Compound	Case	Theory	Remark	Result
Pd in place of one Ir atom in the top plane of the Ir(111) surface	-	BEEF-vdW on rescaled rev-vdW-DF2 geometries	the same calculation in rev-vdW-DF2 missed its lab check on pure metals	E_f(Pd_Ir) with respect to solid Pd and Ir -0.16 eV; E_segr from a like site at 4.4 Å depth to this site (negative if exothermic) -0.63 eV
Pt in place of one Ir atom 3.5 Å below the Si-terminated IrSi(011) surface	axes b < a < c	r2SCAN+rVV10 on rescaled rev-vdW-DF2 geometries	the same calculation in rev-vdW-DF2 missed its lab check on pure metals	E_f(Pt_Ir) with respect to solid Pt and Ir -0.27 eV
Ag substituting for one Ni atom at a depth of 0.7 Å in Si-terminated NiSi₂(111)	Ag displaced from the lattice site after relaxation	rev-vdW-DF2	this method missed its lab check on pure metals	E_sub (Ag from Ag(s), Ni to FM Ni(s)) 2.20 eV
one Sn-for-Si substitution 4.4 Å deep in tetragonal WSi₂(112) with Si termination	-	r2SCAN+rVV10 on rescaled rev-vdW-DF2 geometries	the same calculation in rev-vdW-DF2 missed its lab check on pure metals	substitution energy referenced to solid α-Sn and solid Si 2.11 eV